Simulation summary

At the ωB97M-V/SMD//B3LYP-D4 level, acid hydrolysis of the Zr–O bond in the ZrO2 cluster model Zr(OH)3-OZr(OH)3 by aqueous H3O⁺ (extra explicit H2O: 3, etchant: 1 mol/L, reaction type: hydrolysis) (remark: this method missed its lab check; the metal has fewer neighbors than in many solids, so may react far more easily than its film; the metal may hold too few waters; ωB97M-V's barriers on metals are below measured ones; forms with a further bridge, which can be much lower, were left out) shows a gas-phase electronic part of the Gibbs energy barrier at 25 °C of 39.3 kJ/mol, a continuum solvation part of the Gibbs energy barrier at 25 °C of 13.5 kJ/mol, a zero-point part of the Gibbs energy barrier at 25 °C of -1.7 kJ/mol, a thermal enthalpy part of the Gibbs energy barrier at 25 °C of -3.5 kJ/mol and an entropic (-TΔS) part of the Gibbs energy barrier at 25 °C of 5.9 kJ/mol.
According to ωB97M-V/SMD//B3LYP-D4, the aqueous cleavage of the Si-O bond of Si(OH)3-OH by H3PO4 (2 further explicit waters, etchant at 1 mol/L, associative path) (remark: this method missed its lab check) has a gas-phase electronic part of the Gibbs energy barrier at 25 °C of -84.0 kJ/mol, a continuum solvation part of the Gibbs energy barrier at 25 °C of 77.9 kJ/mol, a zero-point part of the Gibbs energy barrier at 25 °C of 5.5 kJ/mol, a thermal enthalpy part of the Gibbs energy barrier at 25 °C of -4.6 kJ/mol and an entropic (-TΔS) part of the Gibbs energy barrier at 25 °C of 60.5 kJ/mol.
According to ωB97M-V/SMD//B3LYP-D4, the aqueous cleavage of the Si-O bond of Si(OH)2F-OH by OH⁻ (3 further explicit waters, etchant at 1 mol/L, associative path) (remark: this method missed its lab check) has a gas-phase electronic part of the Gibbs energy barrier at 25 °C of 65.9 kJ/mol, a continuum solvation part of the Gibbs energy barrier at 25 °C of -19.7 kJ/mol, a zero-point part of the Gibbs energy barrier at 25 °C of -3.5 kJ/mol, a thermal enthalpy part of the Gibbs energy barrier at 25 °C of -4.8 kJ/mol and an entropic (-TΔS) part of the Gibbs energy barrier at 25 °C of 11.6 kJ/mol.
According to ωB97M-V/SMD//B3LYP-D4, the water-induced splitting of the Si–N linkage of Si(OH)3-NHSi(NH2)3 (a molecular model of silicon nitride) in aqueous media (associative route in pure H₂O, 3 explicit waters in addition to the reactants) (remark: this method missed its lab check; ωB97M-V's Si-N barriers are far below those from measured etch rates) has a gas-phase electronic part of the Gibbs energy barrier at 25 °C of 49.6 kJ/mol, a continuum solvation part of the Gibbs energy barrier at 25 °C of -19.3 kJ/mol, a zero-point part of the Gibbs energy barrier at 25 °C of 2.5 kJ/mol, a thermal enthalpy part of the Gibbs energy barrier at 25 °C of -1.9 kJ/mol and an entropic (-TΔS) part of the Gibbs energy barrier at 25 °C of 48.2 kJ/mol.